Calculated properties

At the DFT-LDA level, orthorhombic Cu₃SrBaO₅ (No. 38) (remark: doubtful: it includes the strain energy of another functional's geometry) shows an energy of mixing ΔE_mix (reference states: Sr₂Cu₃O₅ and Ba₂Cu₃O₅, both in space group Cmmm) of 14.95 meV atom⁻¹.